[TPSS] LiFePb2O6 (space group R3): density of states within about 0.4 eV of the Fermi level = 0.286 states/eV per atom, spin polarisation near the Fermi level = -70.48 %, largest spin moment on one atom = 1.291 μB
[DFT-PBEsol] NiCu2Al3 (space group P4/mmm, No. 123), lithium substitutional on copper, substituted fraction x = 1/8: density of states within about 0.4 eV of the Fermi level = 0.233 states/eV per atom
[DFT-r2SCAN] In6O (space group R-3m, No. 166), nitrogen substitutional on oxygen, substituted fraction x = 1/4: density of states within about 0.4 eV of the Fermi level = 0.346 states/eV per atom
[DFT-PBEsol] BaCuN (space group P42/mmc), Mg substituting for Cu, 1 in 8: density of states within about 0.4 eV of the Fermi level = 0.278 states/eV per atom
[DFT-HSE06] AgTeCl2F4 (space group I4/mmm, No. 139): density of states within about 0.4 eV of the Fermi level = 0.145 states/eV per atom
[DFT (LDA)] HfCu2Al (space group P63/mmc): density of states within about 0.4 eV of the Fermi level = 0.373 states/eV per atom
[DFT-r2SCAN] TaW2Mo2Si10 (space group I4/mmm, No. 139), tin substitutional on silicon (next to 5 Si, 1 Ta and 4 W), 5% Sn doping: density of states within about 0.4 eV of the Fermi level = 0.169 states/eV per atom
[DFT-HSE06] In2CuAu3Sn3 (space group P3m1, No. 156), zinc substitutional on indium (4-fold site), substituted fraction x = 1/8: density of states within about 0.4 eV of the Fermi level = 0.305 states/eV per atom
[r2SCAN+SOC] Pd14CuBi (space group Amm2): density of states within about 0.4 eV of the Fermi level = 1.273 states/eV per atom
[DFT-r2SCAN] In5AlN5As (space group P1), Zn substituting for In (site 3 of 5), 1 in 10: density of states within about 0.4 eV of the Fermi level = 0.048 states/eV per atom
[HSEsol] Sc2PdCuAl4 (space group Amm2), Ti substituting for Sc (next to 10 Al and 3 Cu), 1 in 8: density of states within about 0.4 eV of the Fermi level = 0.265 states/eV per atom
[DFT (LDA)] Nb4B2SnAs (space group P-6m2, No. 187), molybdenum substitutional on niobium (site 1 of 2), substituted fraction x = 1/16: density of states within about 0.4 eV of the Fermi level = 0.363 states/eV per atom